First-principles data

## LiBaTe2 in P4/nmm
PBE results
formation energy: -1.27 eV atom⁻¹

## hexagonal Li4CaAs2 in P6_3/mmc, hexagonal
r²SCAN results
formation energy: -0.95 eV atom⁻¹

## Pb4SnTe5 in I4/mmm
r2SCAN+rVV10 results
formation energy: -0.45 eV atom⁻¹

## monoclinic Li4MgSeO6 in C2, monoclinic
r2SCANh results
formation energy: -1.94 eV atom⁻¹

## rhombohedral Ag2O (argentous oxide) in R-3m, rhombohedral
PBE results
formation energy: 0.08 eV atom⁻¹
measured: Ag2O (phase not stated): formation enthalpy = -31 kJ/mol (from decomposition to the elements)

## orthorhombic NaGaS2 in I222, orthorhombic
r2SCAN+rVV10 results
formation energy: -1.03 eV atom⁻¹

## hexagonal TiMnCuBe3 in P6_3mc, hexagonal
r²SCAN results
formation energy: -0.23 eV atom⁻¹

## monoclinic CrF2 (chromium difluoride) in P2_1/c, monoclinic
r2SCAN+rVV10 results
formation energy: -2.71 eV atom⁻¹
measured: formation enthalpy = -757 kJ/mol (298 K)

## Li3UN3 in P-31m
PBE results
formation energy: -0.85 eV atom⁻¹

## cubic TiV2Cr in F-43m, cubic
PBE results
formation energy: 0.06 eV atom⁻¹

## orthorhombic Rb2AgP in Cmcm, orthorhombic
HSE06 results
formation energy: -0.34 eV atom⁻¹

## β-manganese(II) orthogermanate
r2SCAN+U results
formation energy: -2.01 eV atom⁻¹